## diamond-cubic Ge (Fd-3m), C on Ge's site next to a vacancy of Ge, at the measured lattice, charge -1, spin 1/2, about Cs symmetry, nucleus: Ge with 1 C at 1.99 Å and 3 Ge at 2.48 to 2.51 Å, 1.99 Å from the atom with the most spin, mean of 3 alike
DD-PBE0 on HSE06 geometries results
remark: sensitive to the k-mesh; the isotropic part lacks core polarization
⁷³Ge isotropic HF parameter a: 7.71 MHz
anisotropic ⁷³Ge hyperfine coupling constant b (A∥ = a + 2b): -0.21 MHz